DFT-PBEsol predicts that TlCdInI6 (P312) has an average high-frequency dielectric constant of 5.615 and an orientationally averaged refractive index in the long-wavelength limit of 2.370.
PBEsol+D3(BJ) gives ZnNaSeH (R-3m, No. 166) an average high-frequency dielectric constant of 5.210, an orientationally averaged refractive index in the long-wavelength limit of 2.282 and a double refraction (n_e − n_o) of -0.302.
r²SCAN+D4 predicts that CsRbInGaO4 (I-4) has an average high-frequency dielectric constant of 3.321, an orientationally averaged refractive index in the long-wavelength limit of 1.822 and a double refraction (n_e − n_o) of -0.032.
DFT (LDA) predicts that ZnGeO3 (zinc metagermanate) (Amm2, No. 38) (+0.8% [010] uniaxial strain) has an average high-frequency dielectric constant of 3.389 and an orientationally averaged refractive index in the long-wavelength limit of 1.841.